bare (110) face of RuAl, surface Ru atom (bonded to 6 Al and 4 Ru, and to O and C of the adsorbate; 0.1 Å above the adsorbate-free surface's top heavy atom) beside reacted Co(CO)3(NO) (split into C2CoNO3 (on Al and Ru) and CO (on Ru)), at a coverage of 1.00/nm² / r2SCAN ΔSCF on r2SCAN+rVV10 geometries (remark: its lab check passed, but had no case like this; other products may be lower) / Ru 3d5/2 binding energy shift relative to the substrate peak: 0.10 eV / Ru 3d5/2 CLS in the initial-state approximation, relative to the substrate peak: 0.22 eV / final-state (screening) contribution to the Ru 3d5/2 binding energy shift from the substrate line: -0.12 eV